Calculated properties

formula & symmetry & functional & electron density of states mass [m_e] & effective density of conduction states at 300 K [per cm³] & distance to the next conduction band [eV] & hole mass [m_e] & hole density of states mass [m_e] & effective density of valence states at 300 K [per cm³] \\
\hline
MgNa2Si & No. 194 & r2SCAN & 0.43 & 7e+18 & 2.59 & 0.63 & 3.3 & 1.5e+20 \\